Simulation summary

hydroxylated β-Ga2O3(010), with 5.8 terminal OH and 5.8 bridging OH per nm², surface Ga atom (bonded to 4 O, and to O of the adsorbate; 1.9 Å below the adsorbate-free surface's top heavy atom) beside reacted atomic O (turned into HO2 (with OH from the slab, on Ga)), coverage 0.73 per nm² by PBEsol ΔSCF on r2SCAN+rVV10 geometries (remark: its lab check passed, but had no case like this; other products may be lower) → Ga 2p3/2 relative binding energy (substrate line set to zero) 0.09 eV